## wurtzite GaN (space group No. 186), (Sn_Ga–V_Ga) defect complex, charge 0, spin 1, about Cs symmetry, nucleus: Ga with 4 N at 1.93 to 1.95 Å, 1.93 Å from the atom with the most spin, mean of 2 alike
HSE06 results
quadrupole coupling eQVzz/h of ⁶⁹Ga: 11.1 MHz
field-gradient asymmetry η: 0.24
net spin on the atom (in its Voronoi cell): -0.004 electrons
net s spin on the atom (in its PAW sphere): -0.006 electrons
net p spin on the atom (in its PAW sphere): -0.011 electrons
net d spin on the atom (in its PAW sphere): 0.009 electrons

## β-Ga2O3 (space group No. 12), (Al_Ga–Zn_Ga) defect complex, charge 0, spin 1/2, on the Ga site with 4 O at a mean 1.84 Å and the Ga site with 6 O at a mean 2.00 Å, about C1 symmetry, nucleus: Ga with 4 O at 1.83 to 1.86 Å, 3.22 Å from the atom with the most spin
HSE06 results
quadrupole coupling eQVzz/h of ⁶⁹Ga: 18.6 MHz
field-gradient asymmetry η: 0.89
net spin on the atom (in its Voronoi cell): -0.003 electrons
net s spin on the atom (in its PAW sphere): -0.001 electrons
net p spin on the atom (in its PAW sphere): -0.002 electrons
net d spin on the atom (in its PAW sphere): 0.001 electrons